Calculated properties

| Crystal | Space group | Case | Functional | Work function Φ [eV] |
|---|---|---|---|---|
| NiZnInSb (nickel zinc indium antimonide) | #156 | (11-20)-oriented surface, d_slab = 4.2 Å | DFT-LDA | 4.59 |